| crystal | symmetry | case | method | remark | volume [Å³/atom] |
|---|---|---|---|---|---|
| TiWO4 | Cmmm | - | CHGNet 0.3.0 (machine-learned potential) | doubtful: it relaxed to a cell whose proportions differ from the given one's by over 8% | 11.5 |
| alpha-caesium perrhenate | I4$_{1}$/amd | - | AM05 | - | 22.9 |
| Al2PSb | P3m1 | -0.5% uniaxial strain along [11-20] | PBEsol | - | 24.4 |
| trigonal MgI$_{2}$O$_{6}$ | P3 | - | PET-OMAD-S+D3(BJ) (machine-learned potential) | doubtful: it relaxed to a cell whose proportions differ from the given one's by over 8% | 12.7 |